DFT results

DFT-PBEsol run on dicobalt boride (Co₂B) [I4/mcm, no. 140], (100) surface, film thickness 9.8 Å finished: density of states within about 0.2 eV of the Fermi level = 1.195 states/eV per atom, spin polarisation near the Fermi level = -55.95 %, largest spin moment on one atom = 1.327 μB
DFT-PBEsol run on GaLa₂Pt [P2₁/m, no. 11], (010) surface, film thickness 8.6 Å finished: density of states within about 0.2 eV of the Fermi level = 1.078 states/eV per atom
DFT-HSE06 run on Hf3Zr2CN4 [I4/mmm], (110) surface, 4.5 Å film finished: density of states within about 0.2 eV of the Fermi level = 0.391 states/eV per atom
mBEEF run on MoTa₃ [P2₁/m, no. 11], (100) surface, film thickness 10.6 Å finished: density of states within about 0.2 eV of the Fermi level = 1.026 states/eV per atom
DFT-r2SCAN run on W8Mo [I4/mmm], (110) surface, 13.4 Å film finished: density of states within about 0.2 eV of the Fermi level = 0.614 states/eV per atom
DFT-r2SCAN run on Al₃RuTi₂ [P6₃/mmc, no. 194], (10-10) surface, film thickness 4.4 Å finished: density of states within about 0.2 eV of the Fermi level = 1.217 states/eV per atom
DFT-r2SCAN run on CY₃, (11-20) thin film, approximately 7 Å thick, with Sc on the outermost Y sites finished: density of states within about 0.2 eV of the Fermi level = 0.876 states/eV per atom
SCAN+rVV10 run on InNi₄Sn₆ [I-42m, no. 121], (001) surface, film thickness 14.1 Å finished: density of states within about 0.2 eV of the Fermi level = 0.441 states/eV per atom
DFT-PBEsol run on SSc₃Se₂ [Immm, no. 71] finished: density of states within about 0.2 eV of the Fermi level = 0.521 states/eV per atom
DFT-PBEsol run on PtRh₂Ru [I4/mmm, no. 139], (100) surface, film thickness 7.6 Å finished: density of states within about 0.2 eV of the Fermi level = 1.694 states/eV per atom
OFR2 run on RuRh4 [R-3m] finished: density of states within about 0.2 eV of the Fermi level = 1.194 states/eV per atom
r2SCAN+D3(BJ) run on ordered Cd₀.₈Hg₀.₂O [C2/m, no. 12] finished: density of states within about 0.2 eV of the Fermi level = 0.251 states/eV per atom
HISS run on TiRh [Cmcm], (010) surface, 9.3 Å film finished: density of states within about 0.2 eV of the Fermi level = 0.334 states/eV per atom
BEEF-vdW run on AsRu₆Ti₅ [Immm, no. 71], (001) surface, film thickness 19.3 Å finished: density of states within about 0.2 eV of the Fermi level = 0.521 states/eV per atom
HSE03 run on Au₅Pd₄ [I4/mmm, no. 139], (100) surface, film thickness 8.5 Å finished: density of states within about 0.2 eV of the Fermi level = 0.450 states/eV per atom
DFT-r2SCAN run on La₂NiS [Cmcm, no. 63] finished: density of states within about 0.2 eV of the Fermi level = 0.688 states/eV per atom